rev-vdW-DF2//r2SCAN+rVV10 gives an inhibitor layer of (dimethylamino)trimethylsilane (bound by SiMe3(NMe2) + H* → SiC3H9* + C2H7N) on methylated amorphous SiO2 (a model of SiOCH), with 2.8 Si-CH3 and 1.4 OH per nm² (1.45 nm² cell) (remark: r2SCAN+rVV10 missed its lab check on layers' densities and losses; another form might fill its gaps; one patch of a glass that a learned potential made; the slab may have a lower form) an incremental reaction energy per molecule from 0 to 0.7 molecules per nm² of -0.94 eV and an incremental reaction energy per molecule from 0.7 to 1.4 molecules per nm² of 0.30 eV. DFT (r2SCAN) predicts that Cr on Ga's site in InGaZnO4 [P2/m] (with its cations ordered, net spin 2 μB at charge +1 and 3 μB at charge 0) (remark: this method missed its lab check) has a donor level (1+/0) above Ev of 1.45 eV and a donor level (1+/0) below Ec of 0.34 eV.